DFT results

At the DD-RSH-CAM level, C6H4S4 (No. 14) (P = 4.5 GPa) shows a calculated band gap of 2.26 eV.
According to GLLB-SC, Nb2O5 (Pbam) (remark: doubtful) has a mean electron effective mass of 0.91 electron masses. In experiments on Nb2O5 (phase not stated), the electron mass is 3 m_e (density-of-states).
At the DFT-PBEsol level, IrTi4Zr (No. 12) (+0.75% (001) biaxial strain) shows a volume of 16.8 Å³ per atom.
According to EV93, Ag4Cd2Sn2SOTe6 (Cm) (remark: doubtful: the gap is so narrow that the bands may be crossed or inverted) has a calculated smallest direct gap of 0.025 eV.
According to DFT-PBEsol, Al3Cu2 (No. 139) has a volume of 13.7 Å³ per atom.
At the PET-MAD-S 1.6 (machine-learned potential) level, Rb2GeBr4 (No. 139) shows a volume of 36.7 Å³ per atom.
According to DFT-r2SCAN, CePt2Al2 (P4/nmm) (remark: doubtful) has a volume of 18.9 Å³ per atom.
At the DFT-r2SCAN level, LiLuF4 (P2/c) (remark: doubtful: it includes the strain energy of another functional's geometry) shows an energy relative to the I41/a structure of 18.82 meV/atom.